Calculated properties

SG4 run on Sr2Ni3 [P-3m1], (11-20) surface, 8.1 Å film (remark: doubtful: it includes the strain energy of another functional's geometry) finished: surface energy = 1.02 J/m^2
PET-OMAD-S (machine-learned potential) run on ordered Hg0.4Zn0.6Te [R3m, rhombohedral], (11-20) facet, film thickness 4.4 Å finished: surface energy = 0.20 J/m^2
PET-OMAD-S (machine-learned potential) run on Sn2Au2PdSb2 [C2/m, monoclinic], (010) facet, film thickness 10.6 Å finished: surface energy = 0.79 J/m^2
HSE03 run on WLuO4 [P2/c, monoclinic], (010) facet, film thickness 11.0 Å (remark: doubtful: it includes the strain energy of another functional's geometry) finished: surface energy = 0.63 J/m^2
hybrid DFT (HSE06) run on ordered Mg0.2Hg0.4Zn0.4Te [I-4m2, tetragonal], (100) facet, film thickness 8.9 Å finished: surface energy = 0.21 J/m^2
DFT (LDA) run on Ag5Cu2 [C2/m], (100) surface, 4.7 Å film (remark: doubtful: it includes the strain energy of another functional's geometry) finished: surface energy = 1.65 J/m^2
PET-OMat-S (machine-learned potential) run on ordered W0.1Mo0.9 [P4/mmm, tetragonal], (110) facet, film thickness 4.4 Å finished: surface energy = 2.69 J/m^2
HISS+SOC run on Al4PtGe [P4/mmm, tetragonal], (101) facet, film thickness 3.4 Å (remark: doubtful: it includes the strain energy of another functional's geometry) finished: surface energy = 1.06 J/m^2
DFT (r2SCAN) run on Mn2Bi3 [R-3c], (0001) surface, 8.7 Å film finished: surface energy = 0.79 J/m^2
DFT (PBEsol) run on Ca3PdIn3Ge2 [P-62m], (10-10) surface, 6.3 Å film finished: surface energy = 1.04 J/m^2
r²SCAN+SOC run on AlMoTi2 [P4/mmm, tetragonal], (110) facet, film thickness 13.7 Å finished: surface energy = 2.27 J/m^2
vdW-DF2 run on PtFe8 [I4/mmm, tetragonal], (100) facet, film thickness 8.6 Å (remark: doubtful: it includes the strain energy of another functional's geometry) finished: surface energy = 1.82 J/m^2
DFT (PBEsol) run on In4Bi [C2/m], (010) surface, 4.7 Å film finished: surface energy = 0.46 J/m^2
SevenNet-0 (machine-learned potential) run on Cr2ScTe4 [C2/m, monoclinic], (001) facet, film thickness 6.1 Å finished: surface energy = 0.46 J/m^2
DFT (r2SCAN) run on Pd2ZrSb [P6_3/mmc, hexagonal], (10-10) facet, film thickness 3.8 Å finished: surface energy = 1.66 J/m^2
vdW-DF-cx run on Al2NiPt [Fm-3m, cubic], (110) facet, film thickness 10.5 Å (remark: doubtful: it includes the strain energy of another functional's geometry) finished: surface energy = 1.64 J/m^2
DFT (LDA) run on Ni2Se3 [R-3c], (10-11) surface, 5.0 Å film (remark: doubtful: it includes the strain energy of another functional's geometry) finished: surface energy = 0.72 J/m^2
hybrid DFT (HSE06) run on Ca4O3F2 [C2/m, monoclinic], (001) facet, film thickness 14.3 Å finished: surface energy = 0.37 J/m^2
DFT (PBEsol) run on NiMg5 [P4/mmm, tetragonal], (110) facet, film thickness 6.6 Å finished: surface energy = 0.92 J/m^2
r²SCAN+D3(BJ) run on Li3OsO4 [C2/m], (010) surface, 4.3 Å film (remark: not the ground state; doubtful: it includes the strain energy of another functional's geometry) finished: surface energy = 1.81 J/m^2
hybrid DFT (HSE06) run on strontium zirconium selenide [Pnma, orthorhombic], (010) facet, film thickness 3.9 Å finished: surface energy = 0.31 J/m^2
HSE12s run on InAl2As3 [Cmc21], (110) surface, 12.3 Å film (remark: doubtful: it includes the strain energy of another functional's geometry) finished: surface energy = 0.64 J/m^2
hybrid DFT (HSE06) run on SrMg2Ag4 [I4/mmm], (100) surface, 10.7 Å film (remark: doubtful: it includes the strain energy of another functional's geometry) finished: surface energy = 0.87 J/m^2
HISS run on YSbS3 [P2_1/m, monoclinic], (010) facet, film thickness 12.2 Å (remark: doubtful: it includes the strain energy of another functional's geometry) finished: surface energy = 0.47 J/m^2
r²SCAN+rVV10 run on InCrO3 [Pnma], (001) surface, 10.3 Å film (remark: not the ground state) finished: surface energy = 1.96 J/m^2
BLYP run on CrWB [Immm, orthorhombic], (100) facet, film thickness 9.1 Å (remark: doubtful: it includes the strain energy of another functional's geometry) finished: surface energy = 3.21 J/m^2
DFT (r2SCAN) run on BaNbRhO6 [P312], (11-20) surface, 5.3 Å film finished: surface energy = 0.64 J/m^2
DFT (PBEsol) run on In2NAs [Pmc2_1, orthorhombic], (110) facet, film thickness 6.7 Å finished: surface energy = 0.54 J/m^2
DFT (PBEsol) run on Al3CoRh2 [P4/mmm, tetragonal], (110) facet, film thickness 8.3 Å finished: surface energy = 2.19 J/m^2
hybrid DFT (HSE06) run on Al2CuAg3 [P4mm, tetragonal], (110) facet, film thickness 10.7 Å (remark: doubtful: it includes the strain energy of another functional's geometry) finished: surface energy = 0.98 J/m^2
DFT (PBEsol) run on CuCo2Nb [Fm-3m, cubic], (110) facet, film thickness 6.1 Å finished: surface energy = 2.62 J/m^2
DFT (PBEsol) run on Ag2Pd6B [Fm-3m, cubic], (111) facet, film thickness 18.5 Å finished: surface energy = 1.42 J/m^2